When the (100) surface of Ra2TeF2 (space group I4/mmm) (4.4 Å film) is calculated with r2SCAN+D3(BJ)-ATM, the electron affinity is 1.27 eV.
We ran r2SCAN+D3(BJ)-ATM on a (100) slab of Rb2TiCl4Br2 (space group I4/mmm) (14.3 Å thick film) and found that its electron affinity is 4.93 eV.
When an ultrathin sheet of CoI3 (space group C2/m) (2-layer) is calculated with HSE12, the electron affinity is 4.13 eV.
We ran MS0 on the (100) surface of In3GaAl2N6 (space group C2) (9.9 Å film) and found that its electron affinity is 4.17 eV.
When a (010) slab of ScAgF4 (space group P2_1/c) (12.9 Å thick film) is calculated with DFT-r2SCAN, the electron affinity is 3.87 eV.
When F substituting for Cl in a sheet of ZrSe2Cl2 (8.33% F) is calculated with DFT-HSE06, the electron affinity is 4.08 eV.
We ran DFT-r2SCAN on a (001) slab of alpha-Mg2C3 (9.3 Å thick film) and found that its electron affinity is 2.40 eV.
We ran HLE16 on a (010) slab of Ga2AlAs3 (space group Cc) (10.4 Å thick film) and found that its electron affinity is 4.73 eV.
When a (001) slab of Ruddlesden-Popper Sr2TiO4 (space group I4/mmm) (12.5 Å thick film) is calculated with DFT-PBEsol, the electron affinity is 2.09 eV.
When a (010) slab of RbSnCl3 (space group Amm2) (15.2 Å thick film) is calculated with rev-vdW-DF2 (remark: doubtful: the cells may differ in a second way, such as a distortion that only some of them made, so their differences needn't come from the stated change), the electron affinity is 3.12 eV.
We ran DFT-HSE06 on the (10-10) surface of YbCuBi (space group P63mc) (4.0 Å film) and found that its electron affinity is 3.25 eV.
When a (110) slab of AgSnSb (space group F-43m) (7.1 Å thick film) is calculated with HISS, the electron affinity is 4.30 eV.
When the (100) surface of Cs2SCl4Br2 (space group I4/mmm) (11.1 Å film) is calculated with DFT-PBEsol, the electron affinity is 4.36 eV.
We ran DFT (LDA) on a (11-20) slab of CdZn2Se3 (space group P3m1) (6.1 Å thick film) and found that its electron affinity is 4.29 eV.
We ran DFT-r2SCAN on an ultrathin sheet of AlCl3 and found that its electron affinity is 2.00 eV.
We ran DFT-HSE06 on the (001) surface of LiYF4 (space group I41/a) (8.0 Å film) and found that its electron affinity is 1.36 eV.
When a (100) slab of BaSF (space group C2/m) (5.9 Å thick film) is calculated with HSE12s, the electron affinity is 1.16 eV.
We ran DFT-r2SCAN on a (11-20) slab of Li2BaSrSb2 (space group P-3m1) (7.2 Å thick film) and found that its electron affinity is 2.54 eV.
We ran WC on the (010) surface of La2ScTiO6 (space group P21/c) (11.3 Å film) and found that its electron affinity is 2.45 eV.
When the (10-10) surface of Cs4RbCuSb2 (space group R-3m) (9.1 Å film) is calculated with HSE12, the electron affinity is 1.27 eV.
When a sheet of MoSeTe (space group Imm2) (2 layers) is calculated with HISS, the electron affinity is 3.91 eV.
We ran DFT-PBEsol on a (110) slab of Cs3H2F (space group I4/mmm) (6.1 Å thick film) and found that its electron affinity is 0.58 eV.
When a (001) slab of CaZnAs (space group C2/m) (12.7 Å thick film) is calculated with DFT-r2SCAN, the electron affinity is 2.43 eV.
We ran r2SCAN+rVV10 on a (11-20) slab of K4MgCdSn2 (space group P-6m2) (13.0 Å thick film) and found that its electron affinity is 2.85 eV.
We ran DFT-r2SCAN on the (010) surface of LiC2HO2 (space group P-1) (9.4 Å film) and found that its electron affinity is 3.07 eV.
We ran mBEEF on a (11-20) slab of BaRhO6I (space group P312) (10.5 Å thick film) and found that its electron affinity is 4.71 eV.
We ran DFT-PBEsol on an ultrathin sheet of VNICl3 and found that its electron affinity is 5.44 eV.
We ran DFT-HSE06 on a (001) slab of InHBr (space group C2/m) (8.9 Å thick film) and found that its electron affinity is 2.49 eV.
We ran DFT (LDA) on the (110) surface of MgSnN2 (space group I-42d) (8.5 Å film) and found that its electron affinity is 4.69 eV.
When a (010) slab of K2PdS2 (space group Cmc2_1) (11.5 Å thick film) is calculated with DFT (LDA), the electron affinity is 3.13 eV.
We ran WC on a (110)-oriented film of TiRhAs (thickness: approx. 8 Å, indexing: ordered cell, substitution: P for outermost As) and found that its electron affinity is 3.63 eV.
When a (10-11) slab of Ba2SeH2 (space group P-3m1) (13.9 Å thick film) is calculated with DFT-PBEsol, the electron affinity is 0.82 eV.